Computed values

Rb2Cu2PuSe4 in C2/m
functional: r²SCAN+rVV10
electrons per atom (filled shells, Rb 4p): 6.0
band centre from the valence band top (filled shells, Rb 4p): -11.44 eV
electrons per atom (filled shells, Cu 3d): 9.7
band centre from the valence band top (filled shells, Cu 3d): -2.00 eV
electrons per atom (filled shells, Pu 6d): 2.4
electrons per atom (filled shells, Pu 5f): 5.2

Fe3Ni6Al in P21/m
functional: r²SCAN
electrons per atom (filled shells, Fe 3d): 6.6
band centre from the Fermi level (filled shells, Fe 3d): -3.21 eV
electrons per atom (filled shells, Ni 3d): 8.8
band centre from the Fermi level (filled shells, Ni 3d): -2.33 eV
electrons per atom (filled shells, Al 3p): 2.6
band centre from the Fermi level (filled shells, Al 3p): -4.40 eV

CrV2Te3Se in Cm
functional: r²SCAN
electrons per atom (filled shells, Cr 3d): 4.9
band centre from the Fermi level (filled shells, Cr 3d): -2.25 eV
electrons per atom (filled shells, V 3d): 3.8
band centre from the Fermi level (filled shells, V 3d): -1.68 eV
electrons per atom (filled shells, Te 5s): 1.8
band centre from the Fermi level (filled shells, Te 5s): -11.42 eV

Ag2CdPdF6 in C2/m
functional: r²SCAN
electrons per atom (filled shells, F 2p): 5.7
band centre from the valence band top (filled shells, F 2p): -4.25 eV

Hf2GaTe in Cmcm
functional: r²SCAN+rVV10
electrons per atom (filled shells, Te 5s): 1.7
band centre from the Fermi level (filled shells, Te 5s): -12.47 eV
electrons per atom (filled shells, Te 5p): 4.3
band centre from the Fermi level (filled shells, Te 5p): -4.12 eV

YCo6Ga6 in Immm
functional: r²SCAN
electrons per atom (filled shells, Y 4d): 2.4
band centre from the Fermi level (filled shells, Y 4d): -2.97 eV
electrons per atom (filled shells, Co 3d): 7.8
band centre from the Fermi level (filled shells, Co 3d): -2.71 eV
electrons per atom (filled shells, Ga 4s): 1.1
band centre from the Fermi level (filled shells, Ga 4s): -6.88 eV

Ti4SnC2Te in P-6m2
functional: r²SCAN
electrons per atom (filled shells, Ti 3d): 2.9
band centre from the Fermi level (filled shells, Ti 3d): -2.61 eV
electrons per atom (filled shells, Sn 5s): 1.5
band centre from the Fermi level (filled shells, Sn 5s): -7.65 eV
electrons per atom (filled shells, Sn 5p): 2.9
band centre from the Fermi level (filled shells, Sn 5p): -3.27 eV

Na2Sc2NpS6 in C2/m
functional: r²SCAN
electrons per atom (filled shells, Sc 3d): 1.6
electrons per atom (filled shells, Np 6d): 2.4
electrons per atom (filled shells, Np 5f): 3.9
band centre from the valence band top (filled shells, Np 5f): -0.53 eV
electrons per atom (filled shells, S 3p): 4.8
band centre from the valence band top (filled shells, S 3p): -2.05 eV